Simulation summary

We ran DFT (PBEsol) on NbS3-HP (No. 11) (r2SCAN-relaxed structure, b < a < c) (remark: without dispersion, so weakly bound layers or chains may lie too far apart) and found that its ρλ (constant λ, from direction-averaged σ) is 66.7 ×10⁻¹⁶ Ω m². We ran r²SCAN+rVV10 + transition-state theory with a kT/h prefactor on an S vacancy near the interface of amorphous HfO2 on one-layer MoS2 (1.5 Å into the monolayer MoS2 from interface 1, total charge 0, reaction: the S vacancy + H2 → 2 H on its cations) (remark: one path at one site in one model; a lower spin state wasn't relaxed; not checked against measurements) and found that its common logarithm of the forward rate coefficient in s⁻¹, with zero-point correction, at 125 °C is 7.3, its common logarithm of the forward rate coefficient in s⁻¹, with zero-point correction, at 400 °C is 9.8, its log10 k_r (s⁻¹, ZPE-corrected, T = 125 °C) is 2.1 and its log10 k_r (s⁻¹, ZPE-corrected, T = 400 °C) is 6.8. When the gas-phase ligand exchange MoCp(CO)2(NO) + AlCl3 → MoCl(CO)2(NO) + AlCpCl2 is calculated with ωB97X-D3(BJ), the interatomic distance R(Mo-Cl) of the newly created bond in the first product is 2.31 Å, the MBO of the newly formed Mo–Cl bond in product 1 is 0.88, the Mo Hirshfeld charge (first product) is 0.47 e, the r(Al–C) for the bond formed in the second product is 2.19 Å, the second-product Mayer bond order for the newly created Al–C bond is 2.18 and the q(Al) (Hirshfeld, second product) is 0.46 e. We ran r2SCAN meta-GGA on La-doped wurtzite Al0.83Sc0.17N with La on 2.08% of cation sites (single-domain, fully relaxed Al39Sc8LaN48 supercell, one special quasi-random structure) (remark: not checked against measurements) and found that its piezoelectric stress constant e33 is 1.89 C m⁻², its piezoelectric stress constant e31 is -0.63 C m⁻², its piezoelectric stress constant e15 is -0.34 C m⁻² and its clamped-film piezoelectric coefficient e31,f is -1.45 C m⁻². When the dissociation of IrO(hfac)* into IrO* and hfac* on Ir(111) (hfac: hexafluoroacetylacetonate) is calculated with r²SCAN+rVV10//rev-vdW-DF2 (remark: this method puts whole depositions too far uphill), the energy change of the surface reaction, each species adsorbed on its own is -0.58 eV. We ran r²SCAN+rVV10 on a ferroelectric Pca2_1 Hf0.5Zr0.5O2(001) film sandwiched between Mo(110) electrodes under short-circuit conditions (8 cation planes thick, ordered alloy, bcc Mo strained to fit the film, abrupt single-domain model, polarization counted from cubic fluorite, polarized from bottom to top, with one O vacancy between cation planes 3 and 4 from the bottom, on a site that is threefold in the bulk, one per 79 Å², neutral cell, planes counted from the interface that the polarization points away from) (remark: not checked against measurements; the defect is spread over several sites) and found that its Bader charge averaged over the cations in cation plane 1 is 2.39 e, its Bader charge averaged over the cations in cation plane 2 is 2.66 e, its Bader charge averaged over the cations in cation plane 3 is 2.66 e, its Bader charge averaged over the cations in cation plane 4 is 2.66 e, its Bader charge averaged over the cations in cation plane 5 is 2.67 e and its Bader charge averaged over the cations in cation plane 6 is 2.67 e. When an isolated slab with 4 metal-atom layers built from bulk P42/nmc Hf0.5Zr0.5O2 in the (110) orientation (2 H2O adsorbed on each side of the slab per 26 Å² cell, Hf and Zr on alternating planes, indexed to a 3.6 × 3.6 × 5.2 Å bulk cell) is calculated with r²SCAN on r²SCAN+rVV10 geometries (remark: not checked against measurements), the E_rel w.r.t. monoclinic P21/c bulk and H2O(g) at 0 K is 4.2 meV per cation and the bulk energy of the parent phase with respect to monoclinic P21/c bulk is 114.1 meV per cation. We ran rev-vdW-DF2 on the reaction Ni(EtCp)2* + H* → Ni(EtCp)* + EtCpH* on Al/Ni-terminated NiAl(110) (EtCpH: 1-ethylcyclopentadiene) (remark: this method missed its lab check; the path may rise further; only an estimate, as no saddle converged) and found that its energy barrier measured from the isolated adsorbed reactants is 1.14 eV. We ran r2SCAN meta-GGA on an H atom (of a hydroxyl; nearest O at 0.986 and 1.79 Å; its O has Zn at 1.94 Å (which has 4 O), In at 2.14 Å (6 O), Zn at 2.14 Å (5 O)) at interstitial H (charge +1; as a hydroxyl; nearest metals In at 2.4 Å, Zn at 2.5 Å, Zn at 2.6 Å, In at 2.6 Å and Ga at 2.7 Å) in non-crystalline InGaZnO4 (remark: such values missed their lab check, which had only other elements; a learned potential made the glass) and found that its ²H quadrupole coupling constant C_Q is 0.227 MHz and its asymmetry parameter η of the electric field gradient tensor is 0.09. We ran r²SCAN+rVV10 on HfCl4 adsorbed on amorphous SiO2 surface with a Si-CH3 density of 4.1 nm⁻² (supercell area of 1.45 nm²) (remark: one patch of a glass that a learned potential made; the slab may have a lower form) and found that its shortest distance from the molecule's Hf to the surface's O is 2.35 Å, its maximum Hf-Cl bond elongation upon adsorption is 4 % and its Bader charge of the adsorbate is -0.07 e. We ran r²SCAN+rVV10 on the reaction SiCl2(g) + H* → SiHCl2* (insertion in a surface bond) at a surface Si atom on hydrogen-passivated silicon (001) surface with 2×1 periodicity (surface supercell of 2.36 nm²) (remark: not checked against measurements) and found that its binding energy before reaction (negative if bound) is -0.63 eV and its product energy referenced to the separated reactants is -2.03 eV. We ran rev-vdW-DF2 on CH3CCHCCH adsorbed on Co/Si-terminated CoSi(100) and found that its smallest bond length between C of the adsorbate and Si of the surface is 1.89 Å, its smallest bond length between C of the adsorbate and Co of the surface is 2.01 Å and its longest C-C bond length in the adsorbate is 1.50 Å. When a Zn atom (neighbours O at 1.91, 1.91 and 1.93 Å; H at 1.66 Å; nearest metal In at 2.87 Å; 1.66 Å from the defect) at interstitial H (charge -1; as H on metal; nearest metals Zn at 1.7 Å, In at 2.0 Å, Zn at 2.7 Å, In at 2.8 Å and In at 3.2 Å) in amorphous In-Zn oxide (In:Zn = 2:1) is calculated with LAK on r²SCAN geometries (remark: such values missed their lab check; a learned potential made the glass; usually not the lowest form at this charge), the C_Q(⁶⁷Zn) is 16.5 MHz and the asymmetry parameter η of the electric field gradient tensor is 0.54. We ran optB88-vdW//rev-vdW-DF2 on the reaction Mo((CH3)3CN)(NH2)* → Mo(NH2)* + (CH3)3CN* on Mo/N-terminated β-Mo2N(001) (remark: the same calculation in rev-vdW-DF2 missed its lab check; the program warned about an electronic state) and found that its energy barrier for the surface reaction from the adsorbed initial state is 1.53 eV. We ran r²SCAN+rVV10 on the etch step HBr(g) → Br (on 1 Al) + H (on 1 O) (HBr splitting its H-Br bond, starting over Al and O) on amorphous Al2O3 with 7.2 F per nm² (1.11 nm² cell) (remark: one patch of a glass that a learned potential made; the surface is metastable, as it has a lower form; charges from the smooth valence density) and found that its Bader charge of the reacting O atom at the transition state is -1.57 e, its Bader charge of the reacting Al atom at the transition state is 2.51 e, its Bader charge of the reacting Br atom at the transition state is -0.43 e and its Bader charge of the reacting H atom at the transition state is 0.37 e. When the reaction SiH2N(CH3)2* → SiHN(CH3)2* + H* on Si-terminated tetragonal MoSi2(112) is calculated with harmonic transition-state theory on rev-vdW-DF2 (remark: this method missed its lab check on barriers), the lg(k_fwd/s⁻¹) at 200 °C is 6.5, the lg(k_fwd/s⁻¹) at 300 °C is 7.7 and the lg(k_fwd/s⁻¹) at 400 °C is 8.5. When [Pt(OH)4]2- in aqueous media (sq. planar, 2S + 1 = 1) is calculated with B3LYP-D4/C-PCM with no outer waters, the highest vibrational wavenumber in the harmonic approximation is 3789 cm-1. We ran rev-vdW-DF2 on substitutional Sn on the Ge site in a freestanding puckered GeSe monolayer (remark: not checked against measurements) and found that its formation energy when neutral (from α-Sn and diamond-structure Ge) is -0.35 eV. When the reaction Rh(PF3)2* + AlH3Cl* → RhH(PF3)2* + AlH2Cl* on Al/Rh-terminated RhAl(110) is calculated with optB88-vdW//rev-vdW-DF2 (remark: the same calculation in rev-vdW-DF2 missed its lab check; only an estimate, as no saddle converged), the energy barrier measured from the isolated adsorbed reactants is 1.80 eV. We ran r²SCAN + transition-state theory with a kT/h prefactor on regular network O atom close to the interface in model 2 of amorphous SiO2 on amorphous InGaZnO4 (3.2 Å into the amorphous InGaZnO4 from interface 1, total charge +1, reaction: O-H → H on another O, sought towards the channel's middle) (remark: one path at one site in one model; not checked against measurements) and found that its common logarithm of the forward rate coefficient in s⁻¹, with zero-point correction, at 125 °C is 10.2, its common logarithm of the forward rate coefficient in s⁻¹, with zero-point correction, at 400 °C is 11.5, its log10 k_r (s⁻¹, ZPE-corrected, T = 125 °C) is 1.5 and its log10 k_r (s⁻¹, ZPE-corrected, T = 400 °C) is 6.4. When Si in place of one Ru atom in the top plane of the Ru(10-10) surface is calculated with BEEF-vdW on rescaled rev-vdW-DF2 geometries (remark: the same calculation in rev-vdW-DF2 missed its lab check on pure metals), the formation energy of substitutional Si on the Ru site (referenced to the elemental solids) is -1.87 eV and the energy of the impurity at this site relative to the same kind of site 4.6 Å deep (negative means more stable here) is -1.50 eV. We ran TASK on r²SCAN+rVV10 geometries on a shorted capacitor of tetragonal (P4mm) BaTiO3 (001) between Pt(001) electrodes (17 cation planes thick, ending in BaO, at -3% biaxial strain, fcc Pt strained to fit the film, single domain) (remark: the same calculation in r2SCAN+rVV10 missed its lab check; an interface reacted; includes any change in the interface's bonding) and found that its change in electron Schottky barrier height on polarization reversal (P away from minus toward the electrode) is -0.29 eV. We ran r²SCAN+rVV10//rev-vdW-DF2 on Sc(N(CH3)2)2 adsorbed on Al/Sc-terminated Al3Sc(111) (remark: the same calculation in rev-vdW-DF2 missed its lab check) and found that its formation energy taking Sc(s), CH4(g), NH3(g) and H2(g) as the reference states is 1.37 eV. We ran r²SCAN + harmonic transition-state theory on an oxygen vacancy near the a-Al2O3/β-Ga2O3(-201) interface (1.0 Å into the amorphous Al2O3 from interface 2, total charge +1, reaction: H in the O vacancy → the vacancy + H on a nearby anion) (remark: one path at one site in one model; only H's modes are counted, with one too many at the saddle; no tunnelling; not checked against measurements) and found that its k_H/k_D for the forward reaction at 125 °C is 1.0 and its k_H/k_D for the forward reaction at 400 °C is 1.0. When gaseous IrBr2 (name: iridium dibromide) is calculated with ωB97M-V//ωB97X-D3(BJ), the energy change on structural relaxation of the anion after vertical electron attachment is -0.08 eV. We ran HSE06 on r²SCAN geometries on an O atom (of a hydroxyl; neighbours In at 2.27 Å (which has 6 O), In at 2.32 Å (6 O), In at 2.44 Å (5 O); H at 1.004 Å; 1.0 Å from the defect) at interstitial H (charge -1; as a hydroxyl; nearest metals Ga at 2.5 Å, In at 2.5 Å, In at 2.6 Å, In at 2.7 Å and Zn at 2.8 Å) in amorphous In-Ga-Zn-O (In:Ga:Zn = 1:1:4) (remark: such values missed their lab check; a learned potential made the glass; it may ionize in a larger cell; metals trap two of the electrons, and in HSE06 such forms are almost never as stable as charge +1; includes a lasting rearrangement of the glass) and found that its ¹⁷O NMR quadrupolar coupling parameter C_Q is -3.43 MHz and its asymmetry parameter η of the electric field gradient tensor is 0.56. When F at the Σ11 (113)[1-10] symmetric tilt grain boundary in fcc Cu (substituting for Cu, 4.72 solute atoms per nm²) is calculated with r2SCAN meta-GGA, the minimum F–Cu separation is 2.11 Å, the F solute Bader net charge is -0.76 e and the solute-induced expansion normal to the boundary (relative to the clean boundary) is -0.08 Å. When substitutional Fe on the Ru sublattice at an anti-phase boundary on (112) in RuAl (No. 221) (1/2[11-1] shift, after a sideways translation away from the ideal geometry) is calculated with r2SCAN meta-GGA (remark: not checked against measurements), the ΔE_seg (site adjacent to the fault plane, nearest position, negative = segregation favored) is -0.181 eV. We ran rev-vdW-DF2//PBE0-D3(BJ) on the gas-phase reaction SiH3CH3 → SiHCH3 + H2 (remark: not checked against measurements) and found that its enthalpy of reaction at 298 K is 223.7 kJ/mol. When the reaction Hf(CH3)3* + F* + CH4(g) → Hf(CH3)4* + HF(g) at a top Hf atom (originally bonded to 6 F) on HfOF2 in the amorphous phase (cell area 1.39 nm²) is calculated with ωB97M-V//r²SCAN+rVV10 (remark: not checked against measurements; one site of one small amorphous model), the ligand-uptake reaction energy is 2.51 eV. We ran r²SCAN + Boltzmann transport with a constant mean free path on L21 AgAuZn2 (relaxed using the r2SCAN functional) (remark: this method missed its lab check) and found that its initial slope dρ_H/dB of the ordinary Hall resistivity at 295 K (negative if electron-like) is 0.517 ×10⁻¹⁰ m³/C. When a surface O atom (bonded to H and Zn, and to Ga of the adsorbate; 0.5 Å above the adsorbate-free surface's top heavy atom) beside the adsorbed product of the step O-GaEt2* + H2O → O-GaEt(OH)* + C2H6 (earlier: GaEt3 binds at O-H and loses Et as C2H6) on hydroxylated wurtzite ZnO(0001), with 5.6 bridging OH per nm² (coverage 0.92 per nm²) is calculated with r²SCAN+rVV10 (remark: the slab has an unscreened polarization field; the product may have lower forms), the bond length d(O-H) is 0.97 Å, the bond length d(O-Zn) is 2.01 Å and the O(surface)-Ga(adsorbate) bond distance is 1.95 Å.